HSE06 run on Na2CaHfTe4 (space group P2/m, monoclinic) finished: calculated lowest direct bandgap = 0.898 eV
r2SCAN+rVV10 run on CdTlAs3O6 (space group R3, rhombohedral) finished: V/N = 19.1 Å³ per atom
PET-MAD-S 1.6 (machine-learned potential) run on YSc2InN4 (space group I4/mmm) finished: lowest optical-branch frequency at the BZ center (negative for an imaginary mode) = 161.9 cm^-1
PBEsol run on AgCd2AlSe4 (space group I-42m, tetragonal) (remark: doubtful) finished: mean high-frequency relative permittivity = 7.707, orientationally averaged refractive index in the long-wavelength limit = 2.776
PET-OMAD-S (machine-learned potential) run on LuCuGa (space group P6_3/mmc, hexagonal) finished: ΔEf = -0.47 eV per atom
rVV10 run on CuSeO3 (space group P-1, triclinic), 2 GPa (remark: not the ground state) finished: lowest optical-branch frequency at the BZ center (negative for an imaginary mode) = 91.37 cm^-1
PET-OMAD-S (machine-learned potential) run on TaNb (space group Cmmm) finished: Hill-averaged shear modulus GH = 22.08 GPa, Young's modulus (Voigt–Reuss–Hill average) = 63.35 GPa, VRH Poisson's ratio = 0.434, isotropic aggregate VP = 3.840 km/s, transverse elastic wave velocity in the polycrystal = 1.308 km/s, Debye temperature (elastic) = 170.2 K [lab value: Nb0.5Ta0.5 (alloy, Im-3m): Debye temperature = 261 K]
TASK run on Li2CaPbBr6 (space group R3) finished: electron effective mass m* = 2.01 m0
PBEsol run on Mg3CdZn4Te8 (space group P3m1, trigonal) finished: hole conductivity effective mass (directional harmonic mean) = 0.321 m0, Hill-averaged shear modulus GH = 16.28 GPa, Young's modulus (Voigt–Reuss–Hill average) = 43.31 GPa, C11 = 65.68 GPa, C12 = 32.24 GPa
LDA run on ScZr3C (space group Pm-3m, cubic) finished: V/N = 18.7 Å³ per atom
HSE06 run on LiBaInSb2 (space group I-4m2) finished: calculated lowest direct bandgap = 0.536 eV
vdW-DF3-opt2 run on PdSe2 (space group P2_1/c, monoclinic), 1 GPa finished: calculated energy band gap = 0.00 eV [lab value: PdSe2 (distorted pyrite-type orthorhombic, Pbca) at ambient pressure: band gap = 0.4 eV]